DFT results

r2SCAN predicts that W substituting for Ga in zinc-blende gallium(III) phosphide (charge -1, atom: P with 1 W at 2.33 Å and 3 Ga at 2.36 Å, 2.3 Å from the defect) has a P Bader charge q (ground state) of -0.80 e and a shift in the QTAIM atomic charge of P from its value in the defect-free crystal of 0.00 e.

r2SCAN predicts that an interstitial P atom in cubic trimolybdenum silicide (Pm-3n) (most stable site, P next to 1 Si and 3 Mo, host Si displaced off the lattice sites) has a QTAIM atomic charge q(P) of -1.41 e and a P Bader volume of 14.7 Å3.

r2SCAN gives the P–N complex (P_In–N_P) in zinc-blende indium(III) phosphide (charge 0) a Bader effective charge of an individual P atom at a distance of 1.5 Å from the defect center of 0.12 e, an In Bader charge (mean of 3 atoms, 2.9 Å from defect centre) of 1.00 e, a P Bader charge (mean of 3 atoms, 3.2 Å from defect centre) of -0.60 e, an In Bader charge (mean of 5 atoms, 4.3 Å from defect centre) of 0.82 e and a P Bader charge (mean of 3 atoms, 5.1 Å from defect centre) of -0.83 e.

r2SCAN gives the P–Li complex (P_N–Li_Ga) in hexagonal gallium(III) nitride (charge -2, atom: P with 3 Ga at 2.19 Å and 1 Li at 2.23 Å, part of the defect) a P Bader charge q (ground state) of -1.04 e.

r2SCAN gives interstitial P diffusion in orthorhombic rhodium monosilicide (Pnma) (at rest P takes a site of Si and pushes that atom out, at the highest saddle for diffusion along [010], P next to 6 Rh and 4 Si, host Si displaced off the lattice sites) a QTAIM atomic charge q(P) of -0.50 e and a P Bader volume of 13.6 Å3.

r2SCAN predicts that P trapped at a vacancy of N in hexagonal tantalum mononitride (P-6m2) (P next to 6 Ta and 8 N) has a QTAIM atomic charge q(P) of -1.26 e and a P Bader volume of 13.8 Å3.